Calculations on Rb2CuCl4·2H2O (space group P42/mnm) with r²SCAN+U yield a field gradient Vzz (H) of 3.42 ×10²¹ V/m², a field gradient's asymmetry (H) of 0.15, a quadrupole coupling size (H) of 0.236 MHz and a highest NQR line (H) of 0.186 MHz. Calculations on BaSn2Bi3 (space group Pmmn, no. 59) with r²SCAN+rVV10 yield a field gradient Vzz (Ba) of 5.03 ×10²¹ V/m², a field gradient's asymmetry (Ba) of 0.19, a quadrupole coupling size (Ba) of 28.7 MHz, a highest NQR line (Ba) of 14.4 MHz, a field gradient Vzz (Sn) of -8.92 ×10²¹ V/m² and a field gradient's asymmetry (Sn) of 0.67.